Within r2SCAN meta-GGA, Pd₅ScCa₄ (P4/mmm) is found to have a real part of the dielectric function at 633 nm of -10 and an imaginary part of the dielectric constant at a wavelength of 633 nm of 8.1.